Computed values

Formula	Space group	Method	Remark	Electron effective mass [mₑ]
tetragonal CaAl₂Se₄	No. 82	HSE06	-	0.24
trigonal Mg₄GeSiO₈	No. 156	PBEsol	-	0.41
CaP4	P21/c	r²SCAN	-	0.82
rhombohedral CAl₄Cl₆O	No. 160	HSE06+D3(BJ)	-	1.04
rhombohedral SnHfO₃	No. 160	SG4	-	0.37
tetragonal GeSi₇C₈	No. 115	GFN1-xTB (tight binding)	-	0.42
K4Pt2SeS3	C2	r2SCAN+SOC	-	0.68
rhombohedral CsRbK₂ZnP₂	No. 160	PBEsol+U	-	0.27
KRb3Li2Bi2	Pm	r²SCAN	-	0.14
cubic LiNbF₆ (lithium hexafluoroniobate)	No. 225	SCAN+rVV10	doubtful	5.16
orthorhombic Ra₃CaO₄	No. 65	optB86b-vdW	-	0.52
FrLuSe2	R-3m	r2SCAN+SOC	-	0.43
hexagonal Zn₃SeTe₂	No. 186	r2SCAN+D4	-	0.14
K2PBr5	I4mm	r2SCAN+D3(BJ)	-	0.55
rhombohedral BeCdZn₂Te₄	No. 160	PBEsol	-	0.10
monoclinic Sr₄S₂BrCl₃	No. 8	PBEsol	doubtful	0.63
tetragonal MoSnS₄	No. 82	r²SCAN	doubtful: the gap is so narrow that the bands may be inverted	0.32
rhombohedral CaLa₂TiO₆	No. 146	r²SCAN	doubtful	1.91
monoclinic CsGaSe₂	No. 15	HSE06	-	0.28
orthorhombic LuAlTa₂O₈	No. 44	r²SCAN	-	0.95
orthorhombic Ba₄SeTe₃	No. 65	PBEsol	doubtful	0.36
La2GaFeO6	R-3	r²SCAN	not the ground state; doubtful	3.77
trigonal Zn₆S₃Se₂Te	No. 157	AM05+U	-	0.16
orthorhombic Na₂HgBr₄	No. 65	LDA	-	0.31